DFT results

beta-Ga2O3, V_O–V_O pair, first O site 3-coordinate by Ga, mean 1.91 Å, second O site 3-coordinate by Ga, mean 1.87 Å, spin-only moments 1 μB (charge +3) and 0 μB (charge +2), charge +3 in a higher-lying local minimum / DD-r²SCAN (remark: one charge is never the lowest (negative U); the pair isn't bound at some charges; the host also self-traps holes; such barriers missed their lab check, and real ones can be far lower) / classical h⁺ capture barrier (CCD curve crossing, q_initial = +2) 0.01 eV / Marcus barrier height for hole trapping at the defect with charge +2 0.00 eV
α-quartz SiO2, Hg_Si center, spin state with total moment 1 μB for defect charge -1 and 0 μB for defect charge -2, metastable form of the defect at charge -1 / DFT-r2SCAN (remark: from an extrapolated curve; such barriers missed their lab check, and real ones can be far lower) / classical h⁺ capture barrier (CCD curve crossing, q_initial = -2) 2.33 eV